Simulation summary

With rev-vdW-DF2//r2SCAN+rVV10, we obtain for the reaction O-H* + Ta(NMe2)5 → O-Ta(NMe2)4* + HNMe2 (Ta(NMe2)5 = pentakis(dimethylamido)tantalum) on methylated amorphous SiO<sub>2</sub> as a model for SiOCH, with 2.8 Si–CH<sub>3</sub> nm⁻² and 1.4 OH nm⁻² (1.45 nm² cell) (remark: not checked against measurements; one patch of a glass that a learned potential made; the slab may have a lower form) a ΔE, separated reactants → adsorbed products of -1.50 eV, a net reaction energy with reactants and products at infinite separation of -1.30 eV and an E<sub>des</sub> of the gaseous product of 0.19 eV.

With RPBE//rev-vdW-DF2, we obtain for the elementary step Al(C<sub>2</sub>H<sub>5</sub>)<sub>2</sub>F* + * → Al(C<sub>2</sub>H<sub>5</sub>)F* + C<sub>2</sub>H<sub>5</sub>* on Al-terminated Al<sub>3</sub>Ta(110) (remark: this method puts whole depositions too far uphill) a reaction energy at infinite separation of the adsorbed species of 0.03 eV.